DFT results

formula  space group  functional  calculated band gap [eV]
CdInAsS  R3m, no. 160  an optimally tuned hybrid with spin-orbit coupling  0.95
Sr₁₆InRh₇Ta₈O₄₈  I4/m, no. 87  r2SCANh  2.63